Computed values

With PBEsol+D3(BJ), we obtain for AgSbO$_{2}$ (Pma2) a theoretical bandgap of 1.3 eV.